Simulation summary

C9H12N2O6 (space group P1) / r²SCAN+SOC / VB spin splitting: 0.00 meV / CB spin splitting: 0.00 meV